First-principles data

Calculations on cubic BN (F-43m) with Ge on 1.56% of the N sites (1.3×10²¹ cm⁻³) (periodic array of neutral dopants, at the undoped r2SCAN lattice, site symmetry 3m, no spin-orbit coupling) with r2SCAN (remark: not checked against measurements; another form is close in energy, and other methods may prefer it) yield a computed mean position of the majority-spin Ge p level in the band gap with respect to the valence band top of 1.63 eV, a computed bottom of the majority-spin germanium p level in the gap above the valence band edge of 1.31 eV, a computed upper edge of the majority-spin Ge p in-gap level relative to the VBM of 1.94 eV, an occupancy of the majority-spin Ge p level in the band gap of 100 % and a Ge-projected weight of the majority-spin Ge p level within the bandgap of 33 %.